{"compound": "ScNi5Al7", "space_group": "Imm2, no. 44", "method": "r2SCAN", "reflectance (450 nm) [%]": 50, "reflectance (550 nm) [%]": 50, "reflectance (633 nm) [%]": 51, "reflectance (650 nm) [%]": 53}
{"compound": "Ag2TeS3", "space_group": "C2/c, no. 15", "method": "r2SCAN", "reflectance (450 nm) [%]": 55, "reflectance (550 nm) [%]": 53, "reflectance (633 nm) [%]": 52, "reflectance (650 nm) [%]": 52}
{"compound": "LaPO", "space_group": "Cmcm, no. 63", "method": "r2SCAN", "reflectance (450 nm) [%]": 27, "reflectance (550 nm) [%]": 15, "reflectance (633 nm) [%]": 38, "reflectance (650 nm) [%]": 39}
{"compound": "Hf4Cu2Zn5", "space_group": "P2/m, no. 10", "method": "r2SCAN", "reflectance (450 nm) [%]": 50, "reflectance (550 nm) [%]": 53, "reflectance (633 nm) [%]": 60, "reflectance (650 nm) [%]": 60}
{"compound": "Mg2NbRh3", "space_group": "P-3m1, no. 164", "method": "r2SCAN", "reflectance (450 nm) [%]": 52, "reflectance (550 nm) [%]": 52, "reflectance (633 nm) [%]": 50, "reflectance (650 nm) [%]": 50}
{"compound": "ScAg2In", "space_group": "Fm-3m, no. 225", "method": "r2SCAN", "reflectance (450 nm) [%]": 44, "reflectance (550 nm) [%]": 41, "reflectance (633 nm) [%]": 54, "reflectance (650 nm) [%]": 54}
{"compound": "FeCoRh", "space_group": "I4mm, no. 107", "method": "r2SCAN", "reflectance (450 nm) [%]": 55, "reflectance (550 nm) [%]": 58, "reflectance (633 nm) [%]": 60, "reflectance (650 nm) [%]": 60}
{"compound": "Sr2PtAuN", "space_group": "P4/mmm, no. 123", "method": "r2SCAN", "reflectance (450 nm) [%]": 36, "reflectance (550 nm) [%]": 38, "reflectance (633 nm) [%]": 42, "reflectance (650 nm) [%]": 42}
{"compound": "IrGe", "space_group": "P63/mmc, no. 194", "method": "r2SCAN", "reflectance (450 nm) [%]": 48, "reflectance (550 nm) [%]": 61, "reflectance (633 nm) [%]": 63, "reflectance (650 nm) [%]": 63}
{"compound": "BaLaSn3", "space_group": "Cmcm", "method": "r2SCAN", "reflectance (450 nm) [%]": 49, "reflectance (550 nm) [%]": 45, "reflectance (633 nm) [%]": 44, "reflectance (650 nm) [%]": 45}
{"compound": "Pa2NiSi3", "space_group": "Pmm2, no. 25", "method": "r2SCAN", "reflectance (450 nm) [%]": 47, "reflectance (550 nm) [%]": 49, "reflectance (633 nm) [%]": 52, "reflectance (650 nm) [%]": 52}
{"compound": "Ni6Sn2Si", "space_group": "P-62m, no. 189", "method": "r2SCAN", "reflectance (450 nm) [%]": 49, "reflectance (550 nm) [%]": 56, "reflectance (633 nm) [%]": 60, "reflectance (650 nm) [%]": 61}
{"compound": "PuMnGe", "space_group": "P63/mmc, no. 194", "method": "r2SCAN", "reflectance (450 nm) [%]": 49, "reflectance (550 nm) [%]": 49, "reflectance (633 nm) [%]": 51, "reflectance (650 nm) [%]": 51}
{"compound": "Li2SrAg2Sb2", "space_group": "R-3m, no. 166", "method": "r2SCAN", "reflectance (450 nm) [%]": 45, "reflectance (550 nm) [%]": 44, "reflectance (633 nm) [%]": 45, "reflectance (650 nm) [%]": 46}
{"compound": "Y3Pd4Zn2", "space_group": "C2/m, no. 12", "method": "r2SCAN", "reflectance (450 nm) [%]": 47, "reflectance (550 nm) [%]": 49, "reflectance (633 nm) [%]": 60, "reflectance (650 nm) [%]": 62}
{"compound": "ZrTaSn", "space_group": "P4/nmm, no. 129", "method": "r2SCAN", "reflectance (450 nm) [%]": 48, "reflectance (550 nm) [%]": 52, "reflectance (633 nm) [%]": 49, "reflectance (650 nm) [%]": 49}
{"compound": "YAlSn2", "space_group": "P4/mmm, no. 123", "method": "r2SCAN", "reflectance (450 nm) [%]": 68, "reflectance (550 nm) [%]": 70, "reflectance (633 nm) [%]": 72, "reflectance (650 nm) [%]": 72}
{"compound": "LaPtAl2Si", "space_group": "I4mm", "method": "r2SCAN", "reflectance (450 nm) [%]": 52, "reflectance (550 nm) [%]": 54, "reflectance (633 nm) [%]": 53, "reflectance (650 nm) [%]": 53}
{"compound": "Fe6AlGe", "space_group": "P4/mmm, no. 123", "method": "r2SCAN", "reflectance (450 nm) [%]": 50, "reflectance (550 nm) [%]": 51, "reflectance (633 nm) [%]": 56, "reflectance (650 nm) [%]": 56}
{"compound": "MgCuGa2", "space_group": "Cmcm", "method": "r2SCAN", "reflectance (450 nm) [%]": 70, "reflectance (550 nm) [%]": 66, "reflectance (633 nm) [%]": 63, "reflectance (650 nm) [%]": 63}
{"compound": "Ba2Zn3Al5", "space_group": "P-4m2, no. 115", "method": "r2SCAN", "reflectance (450 nm) [%]": 56, "reflectance (550 nm) [%]": 58, "reflectance (633 nm) [%]": 59, "reflectance (650 nm) [%]": 59}
{"compound": "Pd8In2As", "space_group": "P4/mmm, no. 123", "method": "r2SCAN", "reflectance (450 nm) [%]": 56, "reflectance (550 nm) [%]": 65, "reflectance (633 nm) [%]": 67, "reflectance (650 nm) [%]": 67}
{"compound": "Zr6C3O2N", "space_group": "C2/m, no. 12", "method": "r2SCAN", "reflectance (450 nm) [%]": 24, "reflectance (550 nm) [%]": 65, "reflectance (633 nm) [%]": 75, "reflectance (650 nm) [%]": 75}
{"compound": "LaMgAu2Ga", "space_group": "I-4m2, no. 119", "method": "r2SCAN", "reflectance (450 nm) [%]": 47, "reflectance (550 nm) [%]": 54, "reflectance (633 nm) [%]": 62, "reflectance (650 nm) [%]": 62}